First-principles data

the reaction Mo((CH3)3CN)2(N(CH3)2)2* → Mo((CH3)3CN)2(CH3NCH2)(N(CH3)2)* + H* on Mo(110) precovered with 9.1 CO per nm² (1.75 nm² cell) was studied in rev-vdW-DF2 (remark: this method missed its lab check on clean surfaces' barriers), where its intrinsic activation energy of the surface step, from the adsorbed reactant equals 0.48 eV.
the reaction Ru(hfac)2(CO)2* → Ru(hfac)(CO)2* + hfac* on Ru(0001) precovered with 3.8 NH per nm² (1.59 nm² cell, hfac: hexafluoroacetylacetonate) was studied in optB88-vdW//rev-vdW-DF2 (remark: the same calculation in rev-vdW-DF2 missed its lab check on clean surfaces' barriers; DFT didn't follow the whole path), where its intrinsic activation energy of the surface step, from the adsorbed reactant equals 0.73 eV.
the reaction CH3CH2I* → CH3CHI* + H* on Ir(111) precovered with 1.9 (MeCp) per nm² (1.61 nm² cell) was studied in r²SCAN+rVV10//rev-vdW-DF2 (remark: the same calculation in rev-vdW-DF2 missed its lab check on clean surfaces' barriers; the barrier may be too high, as the path starts above the reactants' lowest state), where its intrinsic activation energy of the surface step, from the adsorbed reactant equals 1.00 eV and its transition-state energy relative to the separately adsorbed products equals 1.34 eV.
scission of a ring bond in cyclo[CH(O)CHCHCHCHCH]*, yielding CHCHCHCHCHCHO*, on Rh(100) was studied in RPBE//rev-vdW-DF2, where its intrinsic activation energy of the surface step, from the adsorbed reactant equals 0.84 eV.